| formula | space group | system | theory | remark | result | lab value |
|---|---|---|---|---|---|---|
| LaCdPO | R-3m | - | r2SCAN meta-GGA | - | formation enthalpy -2.02 eV/atom | - |
| AuAgPd2In2 | P3m1 | - | PET-OMat-S (machine-learned potential) | without LO-TO splitting | highest Γ-point phonon frequency 151 cm⁻¹ | - |
| Ni6Al5Si | Cmmm | - | DFT (PBEsol) | - | average volume per atom 11.6 A^3/atom | - |
| Ba2GeSe2S2 | P21/m | - | HSE06 hybrid DFT | - | computed direct band gap 2.909 eV | - |
| Sr2ReCdO6 | Fm-3m | - | DFT (PBEsol) | - | net magnetic moment μ 0.10 μB per atom | - |
| Ru6CoCu | Pm-3 | - | r2SCAN meta-GGA | - | formation enthalpy 0.42 eV/atom | - |
| Li5CoSeO2 | P4/mmm | - | MS-PBEl | - | average volume per atom 13.4 A^3/atom | - |
| Ag3SO4F | P-43m | (001) biaxial strain, ε_∥ = -3.6%, ε_⊥ = 0 | SevenNet-0 (machine-learned potential) | - | E(ε) − E(0) 14.90 meV/atom; mean biaxial stress (tension positive) -5.090 GPa | - |
| Mg4La4BiAs3O2 | Amm2 | - | r2SCAN meta-GGA | - | average volume per atom 21.5 A^3/atom | - |
| BiSF | P3m1 | - | rev-vdW-DF2 | - | bulk modulus 39 GPa | - |
| CaNi2As2 | P4/nmm | - | SevenNet-0 (machine-learned potential) | - | average volume per atom 16.6 A^3/atom | - |
| CuInTe2 | I-42d | +2% biaxial strain in the (001) plane, other dimensions held | r2SCAN0 | - | computed energy band gap 1.71 eV | unstrained CuInTe2 (chalcopyrite, I-42d): band gap 0.95 eV (298 K) |